{"compound": "cubic MgZn3Se4", "space_group": "P-43m", "method": "r2SCAN", "ΔH_f [eV per atom]": -0.99}
{"compound": "tetragonal Hf2Ge2PS", "space_group": "P4/nmm", "method": "r2SCAN", "volume [Å^3/atom]": 17.4}
{"compound": "triclinic Li3Mg2Zn7In3Se2S13", "space_group": "P1", "method": "r2SCAN", "ρ [g/cm3]": 3.70, "decomposition energy (negative if stable) [meV per atom]": 34, "E_coh per atom [eV per atom]": 3.39}
{"compound": "hexagonal Lu3Y3MoAs2", "space_group": "P-62m", "method": "PBEsol", "theoretical E_g [eV]": 0.00}
{"compound": "ZnAl2GeN4", "space_group": "I-42m", "method": "r2SCAN", "ρ [g/cm3]": 4.74, "decomposition energy (negative if stable) [meV per atom]": 9, "E_coh per atom [eV per atom]": 4.94}
{"compound": "cubic Ti3TaC4", "space_group": "Pm-3m", "method": "r2SCAN", "bulk modulus [GPa]": 286}
{"compound": "tetragonal Co2Be3Si", "space_group": "P4mm", "method": "r2SCAN", "remark": "the magnetic order is undecided", "total magnetic moment per atom [μB/atom]": 0.10}
{"compound": "Mn4GaSe4S4", "space_group": "F-43m", "method": "HSE06", "theoretical E_g [eV]": 0.00}
{"compound": "monoclinic Ca3ZnFe12Ti16O48", "space_group": "Cm", "method": "r²SCAN+U", "ρ [g/cm3]": 4.73, "decomposition energy (negative if stable) [meV per atom]": 49}
{"compound": "tetragonal CoGaAl2", "space_group": "P42/mnm", "system": "(212)-oriented surface, no spin", "method": "r²SCAN+rVV10", "surface energy σ [J m⁻²]": 1.73}
{"compound": "rhombohedral K2Ca(SO4)2", "space_group": "R-3m", "method": "r2SCAN", "bulk modulus [GPa]": 52}
{"compound": "cubic Y3SbSe3", "space_group": "I4132", "method": "r²SCAN+rVV10", "volume [Å^3/atom]": 29.3}
{"compound": "monoclinic PbHfO4", "space_group": "P2/c", "system": "V_O⁰ center", "method": "r2SCAN", "M_tot(with vacancy) − M_tot(pristine) [Bohr magnetons]": 0.00}
{"compound": "Ca36SnN12Te17", "space_group": "C2", "method": "r2SCAN", "bulk modulus [GPa]": 49}
{"compound": "α-zirconium", "space_group": "P63/mmc", "system": "dilute solid solution of antimony", "method": "r2SCAN", "Zr-site substitutional solution enthalpy of Sb [eV]": -1.56, "enthalpy of solution of Sb substituting for Zr at the solubility limit [eV]": 0.74, "Sb_Zr defect relaxation volume ΔV_rel [Å^3]": -5.0, "Sb_Zr–vacancy binding energy [eV]": 0.27}
{"compound": "orthorhombic KCuTiS3", "space_group": "Cmcm", "system": "(010)-oriented surface", "method": "r2SCAN", "surface energy σ [J m⁻²]": 0.35}
{"compound": "hexagonal Ho3CuSiSe7", "space_group": "P63", "system": "(10-11)-oriented surface", "method": "r2SCAN", "surface energy σ [J m⁻²]": 0.61}
{"compound": "monoclinic SrRu2O4", "space_group": "P21/m", "method": "r2SCAN", "ΔH_f [eV per atom]": -1.57}
{"compound": "Pb5Sn5Se9S", "space_group": "Cm", "method": "vdW-DF3-opt2", "energy of exfoliation [meV/Å²]": 31.2}
{"compound": "trigonal Ba2NiPtO6", "space_group": "P-3", "method": "r²SCAN+U", "ρ [g/cm3]": 7.21, "decomposition energy (negative if stable) [meV per atom]": 8}
{"compound": "hexagonal Ca5Sb3", "space_group": "P63/mcm", "system": "face: (0 0 1)", "method": "r²SCAN, with faces that a learned potential relaxed and DFT didn't", "E_form of a 5 nm particle from MLFF-relaxed slabs not re-relaxed in DFT [eV per atom]": -1.006}
{"compound": "rhombohedral BaZnAl4Si2", "space_group": "R-3m", "method": "r2SCAN", "elastic shear modulus [GPa]": 40, "elastic modulus [GPa]": 99}
{"compound": "Mo3S3I", "space_group": "R-3", "method": "r2SCAN", "ΔH_f [eV per atom]": -0.73}
{"compound": "orthorhombic SmInO3", "space_group": "Pnma", "method": "r2SCAN", "remark": "4f moments left out", "total magnetic moment per atom [μB/atom]": 0.00}